First-principles data

HSE06 hybrid DFT run on GaTi2 [I4/mmm], neutral point defect Ga_Ti, 27-atom supercell finished: density of states within about 0.4 eV of the Fermi level = 0.409 states/eV per atom
HSE06 hybrid DFT run on MnCa2Br6, point defect Te_Br (next to 2 Ca and 1 Mn) in a sheet, 1/18 substitution (remark: doubtful) finished: ionization energy = 6.6 eV
AM05 run on Ga3AlSb4 [I222], Mg substituting for Ga (site 2 of 2), 1 in 9 finished: density of states within about 0.4 eV of the Fermi level = 0.382 states/eV per atom
r2SCAN meta-GGA run on FeNaCs2Br6 [I4/mmm], neutral point defect He_i, 30-atom supercell (remark: not the ground state; doubtful) finished: net spin moment of the cell = 15 μB, largest spin moment on one atom = 4.009 μB
r2SCAN+D3(BJ) run on SnHf4Se9Te [Cm], 2D form, 1 ML finished: formation energy = -1.2 eV per atom
optB86b-vdW run on PtVHf2 [P4/mmm] finished: density of states within about 0.2 eV of the Fermi level = 1.032 states/eV per atom, mean Fermi velocity = 3.547 10⁵ m/s
GGA-PBEsol run on Ni9Y2Mg [C2/m], point defect Hf_Y, 1/6 substitution finished: substitution energy = -0.2 eV
HSE06 hybrid DFT run on AlIn2Zr3(110) slab [P4/mmm], slab thickness = 6.5 Å finished: work function = 3.9 eV
PBEsol+SOC run on hexagonal tungsten silicide, substitutional vanadium on the silicon site, 1/18 substitution (remark: doubtful: the moment doesn't fit the electron count, so bands are partly filled on this k-mesh) finished: net spin moment of the cell = 0.832 μB, largest spin moment on one atom = 0.655 μB, largest orbital moment on one atom, in size = 0.014 μB
GGA-PBEsol run on PdScP [Pnma] finished: lowest optical phonon at the zone centre (negative if imaginary) = 89.15 cm⁻¹
r2SCAN meta-GGA run on W4Ta [I4/m], neutral point defect Va_W, 25-atom supercell finished: mean outward shift of the defect site's first shell of neighbours = -0.044 Å, largest shift of a host atom = 0.079 Å
SevenNet-0 (machine-learned potential) run on MnTiBa2Se6(10-10) slab [P-3m1], slab thickness = 12.0 Å (remark: not the ground state) finished: surface energy = 0.2 J/m²
r2SCAN+D3(BJ) run on titanium(IV) telluride (TiTe2) [P6_3mc], 2D form, 1 ML finished: mean distance to the nearest neighbour = 2.768 Å, height between the outermost atoms = 3.434 Å, lattice constant a = 3.760 Å
HSE06 hybrid DFT run on AgPd3Hf2(110) slab [P4mm], slab thickness = 7.3 Å finished: work function = 4.1 eV
HSE06 hybrid DFT run on trilithium niobate (Li3NbO4) [Pmn2_1], (110) slab, slab thickness = 8.5 Å finished: calculated band gap = 6.6 eV
PBEsol+D3 run on ordered In0.6Al0.4As [I-4m2], point defect Ge_In (site 2 of 2), 1/9 substitution (remark: doubtful: it includes the strain energy of another functional's geometry) finished: substitution energy = 1.0 eV